DFT results

silicon and cerium co-doped Hf0.5Zr0.5O2, monoclinic P21/c polymorph, 6.25% and 6.25% of cation sites respectively (no applied stress, one SQS realization with cell contents Hf14Zr14Si2Ce2O64) was studied in DFT (PBEsol) (remark: not checked against measurements; the monoclinic phase is strongly distorted), where its calculated bandgap energy (counting any defect levels) equals 2.14 eV.
Within r2SCAN+rVV10, (Sc,V)-codoped HfO2 in the non-polar Pbcn phase, with Sc on 3.12% and V on 3.12% of cation sites (no applied stress, one SQS realization with cell contents Hf30ScVO64) (remark: not checked against measurements) is found to have a calculated bandgap energy (counting any defect levels) of 2.49 eV.
Within HSE06 on r2SCAN+rVV10 geometries, Y,Ge-codoped m-ZrO2 (P21/c), 12.5% Y and 6.25% Ge per cation site, compensating V_O on 3.12% of O sites (no applied stress, one SQS realization with cell contents Zr26Y4Ge2O62) (remark: not checked against measurements) is found to have a calculated bandgap energy (counting any defect levels) of 5.01 eV.
a (101) superlattice of rutile TiO2 and GeO2 (3 and 1 cation planes in turn, stress-free, space group P21/c) was studied in DD-PBE0 on r2SCAN+rVV10 geometries (remark: not checked against measurements), where its calculated bandgap energy equals 3.30 eV.
Within HSE06 hybrid DFT, Hf0.75Zr0.25O2:Gd (Pca2₁, 6.25% cation-site substitution, 1.56% of O sites vacant for charge balance) (no applied stress, one SQS realization with cell contents Hf23Zr7Gd2O63) (remark: not checked against measurements; 4f levels left out) is found to have a calculated bandgap energy (counting any defect levels) of 5.00 eV.
Within HSE06 on r2SCAN+rVV10 geometries, Hf0.5Zr0.5O2:Ba (Pca2₁, 6.25% cation-site substitution, 3.12% of O sites vacant for charge balance) (Hf15Zr15Ba2O62 SQS (one configuration), (111) film strained biaxially by 0%, collective polarization reversal, anions crossing the cation planes, Pbcm-mediated) is found to have a calculated bandgap energy (at the transition state) of 5.10 eV.
(Be, Si)-codoped w-AlN with Be on 8.33% and Si on 8.33% of cation sites (zero stress, one Al40Be4Si4N48 SQS supercell, best unconstrained minimum-energy path found for switching 48 f.u.) was studied in HSE06 on r2SCAN+rVV10 geometries, where its calculated bandgap energy (at the transition state) equals 4.93 eV.
HfO2:Y (Pca2₁, 6.25% cation-site substitution, 1.56% of O sites vacant for charge balance) (Hf30Y2O63 SQS (one configuration), (111) film strained biaxially by +2%, collective polarization reversal, anions crossing the cation planes, Pbcm-mediated) was studied in HSE06 on r2SCAN+rVV10 geometries, where its calculated bandgap energy (at the transition state) equals 4.93 eV.
a bilayer of α-In2Se3-type Al2Te3 (fourfold side down) in AbBcA CaAbC stacking (atomic planes listed from the bottom, A/B/C for anions and a/b/c for cations) was studied in DFT-LDA (remark: not checked against measurements; rough, as the gap is nearly or fully closed; a negative gap means that bands overlap), where its calculated bandgap energy equals 0.00 eV.
anatase TiO2 co-doped with 1 In and 1 P on Ti sites per 16 formula units (lowest-energy configuration found, zero stress, space group Pm) was studied in r2SCAN+rVV10 (remark: not checked against measurements), where its calculated bandgap energy equals 2.51 eV.
Hf0.5Zr0.5O2:Sr (Pca2₁, 3.12% cation-site substitution, 1.56% of O sites vacant for charge balance) (in-plane cell vectors of the polar phase's (001) plane scaled by -1% biaxial strain, own orientation of lowest energy, one special quasi-random Zr16Hf15SrO63 cell) was studied in HSE06 on r2SCAN+rVV10 geometries (remark: not checked against measurements), where its calculated bandgap energy (counting any defect levels) equals 5.22 eV.
Within DFT-LDA, Al0.67Sc0.33N, layered hexagonal, buckling suppressed by constraint, cation-site dopants Ca (2.08%) and Si (2.08%) (no applied stress, one SQS realization with cell contents Al30Sc16SiCaN48) (remark: the same calculation in HSE06 missed its lab check) is found to have a calculated bandgap energy (counting any defect levels) of 1.52 eV.
GaN, layered hexagonal, buckling suppressed by constraint, cation-site dopants Be (8.33%) and Ge (8.33%) (no applied stress, one SQS realization with cell contents Ga40Be4Ge4N48) was studied in HSE06 on r2SCAN+rVV10 geometries (remark: this method missed its lab check), where its calculated bandgap energy (counting any defect levels) equals 2.61 eV.
polar orthorhombic (Pca21) ZrO2 with N on 3.12% of the anion sites and H on 3.12% of the anion sites (stress-free, Zr32O60N2H2 cell) was studied in HSE06 on r2SCAN+rVV10 geometries (remark: not checked against measurements), where its calculated bandgap energy (counting any defect levels) equals 4.83 eV.
monolayer boron phosphide on a polar monolayer of α-In2Se3-type Ga2Se3 (2×2 on √3×√3 cells, rotated by 30°, the polar layer strained to fit, the polar layer's dipole towards boron phosphide, which lies on its fourfold side) was studied in rev-vdW-DF2 (remark: not checked against measurements), where its calculated bandgap energy equals 0.29 eV.
a perovskite cell of 8 BaZrO3 units with 1 of its zirconium atoms replaced by cerium (space group R-3, zero stress) was studied in HSE06 on r2SCAN+rVV10 geometries (remark: not checked against measurements), where its calculated bandgap energy equals 4.51 eV.